Calculated properties

| Crystal | Space group | Theory | Result |
|---|---|---|---|
| tetragonal MnRhGa2 | P4/mmm, tetragonal | r2SCAN meta-GGA | CIE 1976 lightness 79; a* 0.00; b* (CIELAB color) -1; C*ab 1 |
| In3O2F5 | Pnma | r2SCAN meta-GGA | rigidity modulus 53.9 GPa; elastic modulus 141 GPa; Poisson's ratio 0.31; mass per unit volume 6.70 g cm⁻³; bulk modulus (K) 121 GPa; universal elastic anisotropy index 0.41 |
| tetragonal Ba2AmZrO6 | P4/mmm, tetragonal | HSE06 hybrid DFT | theoretical direct gap Eg^dir 2.62 eV |
| orthorhombic Sc2Sn3 | Fdd2, orthorhombic | r2SCAN meta-GGA | width of the hyperbolic frequency range 0.00 eV; average interband dielectric loss factor ε″ over the 800–2500 nm band 55 |
| orthorhombic YZr3 | Pmmn, orthorhombic | r2SCAN meta-GGA | principal EFG component Vzz at the Y site 5.22 ×10²¹ V/m²; asymmetry parameter η of the Y EFG tensor 0.07 |
| hexagonal Ti5Si3N | P6_3/mcm, hexagonal | r2SCAN meta-GGA | E_form -1.10 eV per atom |
| tetragonal Sc5CuIn4 | P4/mmm, tetragonal | r2SCAN meta-GGA | μ_0M_s 0.027 T; spin polarization at EF 4 % |
| orthorhombic ZrTa5Nb6 | Immm, orthorhombic | r2SCAN meta-GGA | ε1 at 633 nm -5.1; imaginary permittivity ε″ at 633 nm 9.8 |
| tetragonal Ti4CuZn | P4/mmm, tetragonal | r2SCAN meta-GGA | total magnetic moment per atom 0.00 μ_B/atom |
| monoclinic NaCePu2Se4 | P2/m, monoclinic | r2SCAN+rVV10 | theoretical Eg 0.00 eV |
| PaTl3Po4 | Cmmm | r2SCAN+rVV10 shifted to the HSE06 gap | theoretical offset of the absorption onset above the band gap 0.47 eV; photon energy at which the direct absorption coefficient reaches 10 μm⁻¹ 1.74 eV; absorption coefficient at 589 nm from direct transitions 17 per μm; η_max of an ideal 0.5 μm thick solar cell (direct transitions only) 12.1 % |
| orthorhombic La2ScRhPd2Sn3 | Amm2, orthorhombic | r2SCAN meta-GGA | plasma frequency ωp 2.79 eV; rms band velocity at the Fermi level 3.98 ×10⁵ m/s; product of resistivity and mean free path 26.3 ×10⁻¹⁶ Ω m²; min. plasma freq. 2.34 eV; maximum plasma frequency 3.31 eV; figure of merit ρλ along the optimal transport axis 18.3 ×10⁻¹⁶ Ω m² |